First-principles data

Calculations on the etch step (*O)Si(OH)3 + H2O(g) + NH3(g) → *OH + NH3(g) + Si(OH)4(g) (H2O breaking the last Si-O back bond, with NH3 as the proton's relay; once the site has reacted with 1 H2O) on α-quartz SiO2(0001) with a silanol number of 9.7 OH/nm² (all geminal) (simulation cell of 1.44 nm²) with HSE06-D3(BJ)//r2SCAN+rVV10 (remark: not checked against measurements) yield a pre-reaction coadsorption energy of the two molecules (negative values indicate binding) of -1.27 eV.